Simulation summary

MnPtTeO₆ (space group P3̄1c, no. 163) | r2SCAN+U | formation energy relative to the convex hull 0.0 meV atom⁻¹ | density 7.38 g cm⁻³ | formation energy per atom including spin-orbit coupling -1.283 eV atom⁻¹